First-principles data

formula  symmetry  case  theory  remark  work function [eV]
Rh2Pt7  P-31m  (10-10) surface, 4.1 Å film  r2SCAN meta-GGA  -  5.1
BaGa2Ge2  I4/mmm  (100) facet, film 8.9 angstroms in thickness  r2SCAN+D3(BJ)-ATM  -  3.8
Ti4Mo  I4/m  (101) surface, 8.7 Å film  DFT (PBEsol)  -  3.7
IrB  P-6m2  (11-20) surface, 7.5 Å film  r2SCAN meta-GGA  -  5.4
NbAu  Cmme  (100) facet, film 7.2 angstroms in thickness  r2SCAN meta-GGA  -  4.4
Nb6Ru7  R-3m  (10-11) facet, film 4.4 angstroms in thickness  DFT (PBEsol)  -  4.2
BaMg2Ag2Ga2  R-3m  (10-11) facet, film 7.8 angstroms in thickness  optPBE-vdW  -  3.9
NbRh2Al3  P4/mmm  (110) facet, film 4.2 angstroms in thickness  HSEsol+SOC  doubtful: the k-mesh, or the interpolation on it, may be too coarse  4.5
Al5Se8  F-43m  (001) facet, film 10.4 angstroms in thickness  TM  -  5.7
RhPt2Sn4  R-3m  (10-11) surface, 7.2 Å film  r2SCAN+SOC  -  4.3
U2Pd2In  P4/mbm  (100) facet, film 7.5 angstroms in thickness  SOGGA  -  3.6
Ti2RhS4  C2/m  (001) facet, film 10.4 angstroms in thickness  DFT (PBEsol)  -  5.1
ordered Sb2Se0.5Te2.5  Imm2  (100) facet, film 8.7 angstroms in thickness  HSE06 hybrid DFT  doubtful  4.2
CoPt2  Cmcm  (001) facet, film 7.6 angstroms in thickness  optPBE-vdW  -  5.5
Cr3C  Pnma  (010) facet, film 13.2 angstroms in thickness  HSE12s  -  4.4
W2ReS4Se2  Cm  ultrathin sheet, 2L  SG4  doubtful  3.9
TaRh  -  (001) slab, thickness ≈ 11 Å, indexed as {0001} in the underlying hexagonal cell, Ir substituted for the outermost Rh  DFT-LDA  -  4.8
BaGa  I4/mmm  (100) facet, film 3.7 angstroms in thickness  HSE06 hybrid DFT  -  3.4
Ni3GeSi  P-6m2  (11-20) facet, film 7.6 angstroms in thickness  mBEEF  -  5.0
Sn5Se4  P21/c  (010) surface, 8.5 Å film  DFT-LDA  -  4.6
CaAu2GaAl  -  (100) slab, ~8 Å thick, outermost Al replaced by In  HSE06 hybrid DFT  -  4.0
MgYAl4  Immm  (100) facet, film 4.5 angstroms in thickness  r2SCAN meta-GGA  -  4.2
RuRh3  -  (100) slab, ~8 Å thick, outermost Ru replaced by Co  r2SCAN meta-GGA  doubtful  4.9
ordered Ge0.4Si0.6C  -  substitutional phosphorus on the silicon site (P_Si) (site 2 of 3) in a sheet, 1 of 12 replaced  DFT-LDA  doubtful  4.5
W6Mo  C2/m  (110) facet, film 8.7 angstroms in thickness  DFT-LDA  -  4.8
CoPd2  C2/m  (100) facet, film 14.5 angstroms in thickness  r2SCAN meta-GGA  -  4.6
RuRh4Al5  P4/mmm  (101) facet, film 11.7 angstroms in thickness  r2SCAN meta-GGA  -  3.9
PtPd2Au  C2/m  (11-20) facet, film 8.3 angstroms in thickness  DFT (PBEsol)  -  5.2
BaMg2Au  -  (001) slab, thickness t ≈ 13 Å (ordered-cell indices)  DFT (PBEsol)  -  3.2
SrSb2  P21/m  (010) facet, film 13.0 angstroms in thickness  HSE06 hybrid DFT  -  3.6
ScPt2Zn  I-4m2  (100) facet, film 7.6 angstroms in thickness  r2SCAN meta-GGA  -  4.2
Ta4NbW  P4/mmm  (110) surface, 6.9 Å film  r2SCAN+SOC  -  4.8